AgMg2AlTe4 in I-42m, #121, (110) face; r2SCAN+rVV10; E_surf 0.46 J/m²
TbMgNi in Cmcm, #63, (010) face, different cut, spin-unpolarized; r2SCAN; E_surf 0.95 J/m²
Sc7As2Te2 in Imm2, #44, (011) face; r2SCAN+rVV10; E_surf 1.12 J/m²
Ba3GaO5 in I4/mcm, #140, (101) face; r2SCAN; E_surf 0.55 J/m²
La4PbSb2 in I-42d, #122, (211) face; r2SCAN+rVV10; E_surf 0.99 J/m²
Zn8GaSi7Sb16 in I-4, #82, (101) face; r2SCAN; E_surf 0.65 J/m²
Zn2SiSe4 in I-4, #82, (103) face; r2SCAN+rVV10 (remark: may be polar); E_surf 0.68 J/m²
Fe7Ni3 in P4/mmm, #123, (001) face; r2SCAN; E_surf 2.51 J/m²
ScPd4Au4 in I4/mmm, #139, (110) face; r2SCAN; E_surf 1.16 J/m²
Cu23Ag17 in P1, #1, (011) face; RPBE; E_surf 0.78 J/m²
GdIBr2 in C2/m, #12, (001) face; r2SCAN+rVV10; E_surf 0.09 J/m²
ZrTaN in P4/nmm, #129, (210) face; PBEsol; E_surf 2.48 J/m²
Bi6MoO12 in R-3, #148, (14-50) face; r2SCAN; E_surf 0.28 J/m²
Sr8Al11SbO24Se2 in P-4, (120) surface; r2SCAN; E_surf 1.06 J/m²
Ag2BeGeS4 in I-4, (121) surface; r2SCAN; E_surf 0.51 J/m²
La6Ir2Cu in P-31m, #162, (10-12) face; r2SCAN; E_surf 0.71 J/m²
Ti2N in Fd-3m, (100) surface; r2SCAN; E_surf 1.74 J/m²
ScAlCO in P63mc, #186, (10-10) face; r2SCAN (remark: may be polar); E_surf 2.95 J/m²
PmIrSi2 in Cmcm, #63, (101) face; r2SCAN; E_surf 1.50 J/m²
Sr3Fe3TaSi2O14 in P321, (10-10) surface; r2SCAN; E_surf 0.93 J/m²
SmGeO in R-3m, #166, (0001) face; r2SCAN; E_surf 0.99 J/m²
CaCd7O8 in P-6m2, #187, (11-20) face; r2SCAN; E_surf 0.92 J/m²
Mg4Al6O12S in I-43m, #217, (110) face; r2SCAN; E_surf 1.64 J/m²
LaPd5 in P6/mmm, #191, (11-21) face; r2SCAN; E_surf 1.40 J/m²
HfTa3N6 in P21/m, #11, (10-2) face; r2SCAN; E_surf 1.47 J/m²
Bi3Cu4InW8O32 in P-1, #2, (013) face; r2SCAN (remark: perhaps lowered by a distortion); E_surf 0.45 J/m²
Be8Cd7PbSn16P32 in P-4, #81, (001) face; r2SCAN; E_surf 0.79 J/m²
LaNiCuSn2 in P4/nmm, #129, (101) face, non-spin-polarized; r2SCAN; E_surf 1.13 J/m²
Ag16ZnB15Se32 in I-4, #82, (103) face; r2SCAN; E_surf 0.31 J/m²
Fe2Pt3Al in Cmmm, (010) surface; r2SCAN; E_surf 2.10 J/m²
RbNdZnSe3 in Cmcm, #63, (010) face; r2SCAN; E_surf 0.25 J/m²
Sn2NbAsP6O24 in R3, #146, (10-14) face; r2SCAN (remark: may be polar); E_surf 1.34 J/m²